RPBE//rev-vdW-DF2 predicts that BO* → B* + O* on Ru(10-15) (remark: the barrier may be too low, as DFT didn't follow the whole path) has an E<sub>a</sub> from the adsorbed reactant of 1.62 eV.
RPBE//rev-vdW-DF2 gives H elimination from adsorbed cyclo[CH<sub>2</sub>CH<sub>2</sub>CH<sub>2</sub>CH<sub>2</sub>CH<sub>2</sub>] to adsorbed cyclo[CH<sub>2</sub>CH<sub>2</sub>CH<sub>2</sub>CH<sub>2</sub>CH] plus adsorbed H on the Al-terminated RuAl(100) surface (remark: the reactant is unbound in this method, so this means little) an E<sub>a</sub> from the adsorbed reactant of 1.55 eV.
rev-vdW-DF2 gives SiIOC(CH<sub>3</sub>)(CHC(CH<sub>3</sub>)(O))_ad → acac_ad + SiI_ad on NiSi<sub>2</sub>(111) (Si termination) (acac: acetylacetonate) (remark: this method missed its lab check) an E<sub>a</sub> from the adsorbed reactant of 1.23 eV.
r²SCAN+rVV10//rev-vdW-DF2 predicts that the reaction CH3I* → CH3* + I* on Rh(111) (remark: the same calculation in rev-vdW-DF2 missed its lab check; the slab's lower magnetic state isn't used) has an E<sub>a</sub> from the adsorbed reactant of 0.38 eV and a transition-state energy referenced to the vapor-phase reactant of -1.02 eV.
r²SCAN+rVV10//rev-vdW-DF2 gives the dissociation step CN(a) → C(a) + N(a) on Mo(110) with a pre-existing adlayer of 10.7 O atoms per nm² (1.12 nm² surface supercell) (remark: the same calculation in rev-vdW-DF2 missed its lab check on clean surfaces' barriers; the layer has a lower arrangement that the search missed; the barrier may be far too high, as the path may not begin at the reactant's lowest pose; the surface itself rearranges; the layer rearranges into a higher form than its reference, and a lower one may exist) an E<sub>a</sub> from the adsorbed reactant of 1.59 eV and a ΔΔE_TS (covered − clean, each vs. gas phase) of 0.88 eV.
r²SCAN+rVV10//rev-vdW-DF2 predicts that the dissociation of adsorbed CHCHCHC into adsorbed CHCHC and adsorbed CH on the Ru/Si-terminated (110) surface of CsCl-type RuSi (remark: the same calculation in rev-vdW-DF2 missed its lab check) has an E<sub>a</sub> from the adsorbed reactant of 1.60 eV.
rev-vdW-DF2 gives the dissociation step *Hf(HCl)NCl<sub>2</sub> → *HfNCl<sub>2</sub> + *HCl on the (100) facet of HfN terminated by both Hf and N (remark: this method missed its lab check; freeing the products takes more than this barrier; a reactant or product has no intact minimum) an E<sub>a</sub> from the adsorbed reactant of 0.06 eV.
optB88-vdW//rev-vdW-DF2 gives the reaction SiH3N(CH3)2* → SiH2N(CH3)2* + H* on Si-terminated NbSi2(10-12) (remark: the same calculation in rev-vdW-DF2 missed its lab check; it probably has a faster way to split) an E<sub>a</sub> from the adsorbed reactant of 0.08 eV and a transition-state energy referenced to the vapor-phase reactant of -1.45 eV.